Computed values

When Sc2PBr2Cl (Pmmm) (-2% biaxial strain in the (010) plane) is calculated with DFT-PBE, the lattice constant a is 5.076 Å, the lattice constant b is 5.394 Å, the lattice constant c is 5.268 Å, the density is 3.639 g/cm³, the mean distance to the nearest neighbour is 2.570 Å and the shortest distance from Cl to its first shell of neighbours is 2.538 Å.

When Ti2Sn intermetallic (P63/mmc, no. 194) is calculated with DFT-PBEsol, the lattice constant a is 4.689 Å, the lattice constant c is 5.561 Å, the density is 6.725 g/cm³, the mean distance to the nearest neighbour is 2.732 Å, the shortest distance from Ti to its first shell of neighbours is 2.707 Å and the longest distance from Ti to its first shell of neighbours is 3.043 Å. Measurements on Ti2Sn (P63/mmc) find a = 4.65 Å (hP6).

When gallium cadmium indium oxide (GaCdInO4) (R3m, no. 160) is calculated with DFT-PBEsol, the lattice constant a is 3.378 Å, the lattice constant c is 27.04 Å, the density is 6.729 g/cm³ and the mean distance to the nearest neighbour is 2.037 Å.

When tungsten hafnium telluride (WHfTe4) (P3m1, no. 156) (at 4 GPa) is calculated with rev-vdW-DF2, the lattice constant a is 3.658 Å, the lattice constant c is 13.14 Å, the density is 9.515 g/cm³, the mean distance to the nearest neighbour is 2.786 Å, the shortest distance from Te to its first shell of neighbours is 2.749 Å and the longest distance from Te to its first shell of neighbours is 2.830 Å.

When Nb1 O4 P1 (Cmmm, no. 65) is calculated with DFT-PBEsol, the lattice constant a is 6.507 Å, the lattice constant b is 6.535 Å, the lattice constant c is 2.662 Å, the density is 5.513 g/cm³ and the mean distance to the nearest neighbour is 1.763 Å.

When strontium lead ruthenium oxide (SrPbRu2O6) (I-42m, no. 121) is calculated with DFT-PBEsol, the lattice constant a is 5.497 Å, the lattice constant c is 7.934 Å, the density is 8.213 g/cm³, the mean distance to the nearest neighbour is 2.090 Å, the shortest distance from O to its first shell of neighbours is 1.982 Å and the longest distance from O to its first shell of neighbours is 1.983 Å.

We ran DFT-PBEsol on HfZr2TaMo2 intermetallic (Imm2, no. 44) and found that its lattice constant a is 5.228 Å, its lattice constant b is 5.732 Å, its lattice constant c is 7.605 Å, its density is 10.69 g/cm³, its mean distance to the nearest neighbour is 2.813 Å and its shortest distance from Zr to its first shell of neighbours is 2.713 Å.

We ran DFT-r2SCAN on AuAg9In2 intermetallic (Cmmm, no. 65) and found that its lattice constant a is 5.828 Å, its lattice constant b is 17.69 Å, its lattice constant c is 4.201 Å, its density is 10.71 g/cm³, its mean distance to the nearest neighbour is 2.905 Å and its shortest distance from In to its first shell of neighbours is 2.914 Å.